First-principles data

alpha-bismuth (11-20) surface, 9.1 Å thin film
functional: LDA
remark: doubtful
D(E) averaged from about 0.2 eV below to about 0.2 eV above EF: 0.263 states/eV per atom